Zr$_{3}$Pd$_{2}$Al in P4/mmm, No. 123, substitutional hafnium on the zirconium site (next to 4 Al, 4 Pd and 4 Zr), 1 in 12 | MACE-MPA-0 (machine-learned potential) | energy of substitution 0.10 eV
6R-tantalum diselenide in R3m, No. 160, substitutional tungsten on the tantalum site (site 1 of 2), 1 in 8 | rVV10 | energy of substitution 1.58 eV
copper, substitutional arsenic, 1 in 27 | r2SCAN+SOC (remark: doubtful: it includes the strain energy of another functional's geometry) | energy of substitution 0.33 eV
La$_{8}$As$_{3}$PS$_{4}$ in R-3m, No. 166, substitutional nitrogen on the sulfur site (site 2 of 2), 1 in 8 | PET-OMAD-S (machine-learned potential) | energy of substitution 2.12 eV
Li8N2Te in I41md, As substituting for Te, 1 in 4 | r2SCAN+D3(BJ)-ATM | energy of substitution 1.89 eV
Y$_{5}$Si$_{3}$ in P6$_{3}$/mcm, No. 193, substitutional aluminum on the silicon site, 1 in 12 | PBEsol | energy of substitution 1.36 eV
ordered Mg$_{0.5}$Zn$_{1.5}$LaGa$_{2}$ in C222, No. 21, substitutional germanium on the gallium site (site 2 of 3), 1 in 12 | PET-MAD-S 1.6 (machine-learned potential) | energy of substitution 0.12 eV
ferroelectric orthorhombic zirconium dioxide, substitutional barium on the zirconium site, 1 in 16 | HSE06 (remark: doubtful: two programs disagree under PBEsol) | energy of substitution 7.92 eV